DFT results

Compound & Space group & Theory & Remark & Result \\
\hline
LiCl(100) (Fm-3m) on top of AgScSe2(10-14) (P-3m1) & - & r²SCAN+rVV10 with HSE06 band edges & - & valence offset (film less substrate) -3.59 eV; conduction offset (film less substrate) 2.95 eV \\
SiGe(100)–ZrSi2 interface & - & r²SCAN with HSE06 band edges & - & electron barrier 0.644 eV; hole barrier 0.391 eV \\
Y2SiO5(20-1) (C2/c) on top of MoSe2(0001) (P63/mmc) & - & r²SCAN+rVV10 with HSE06 band edges & - & valence offset (film less substrate) -1.84 eV; conduction offset (film less substrate) 3.32 eV \\
Fm-3m NaI(100) on C2/m Al2O3(100) & - & r²SCAN+rVV10 & - & work of separation 0.238 J/m²; shortest distance across 2.95 Å; interface dipole 0.268 eV \\
Ni3P(110) (I-4) on top of ThOTe(001) (P4/nmm) & - & r²SCAN+rVV10 & - & shortest distance across 2.47 Å; interface dipole 0.140 eV \\
P-3m1 MgI2(0001) on P-31m PbSb2O6(11-20), fit 3 & - & r²SCAN+rVV10 & - & work of separation 0.223 J/m²; shortest distance across 3.15 Å; interface dipole -0.238 eV \\
SrNb4O6(001) (P4/mmm) on top of Ni3Sn4(001) (C2/m) & - & r²SCAN+rVV10 & - & work of separation 1.24 J/m²; shortest distance across 3.42 Å; contact potential -2.43 eV \\
Pnma Pt2Ge3(100) on P42/nmc ZrO2(101) & - & r²SCAN+rVV10 with HSE06 band edges & this method failed a lab check: a barrier's change between two metals on one substrate & electron barrier 1.86 eV; hole barrier 3.83 eV \\
Ti3SnN & No. 221 & r²SCAN & - & density 6.17 g/cm³; energy above competing phases 96 meV/atom; cohesive energy 5.40 eV/atom; states at Fermi level 0.74 per eV per atom \\
B6O(10-11) (R-3m) covered by Ru(10-10) (P63/mmc), lattice match 2 & - & r²SCAN+rVV10 with HSE06 band edges & this method failed a lab check: a barrier's change between two metals on one substrate & electron barrier 1.12 eV; hole barrier 1.68 eV \\
P42/mnm Ti2N(111) on Pnma Sb2S3(100) & - & r²SCAN+rVV10 & - & shortest distance across 2.29 Å; interface dipole -0.552 eV \\
Ag(110) (Fm-3m) on top of BeTe(110) (F-43m) & - & r²SCAN+rVV10 & this method failed a lab check: work of separation & work of separation 0.773 J/m² \\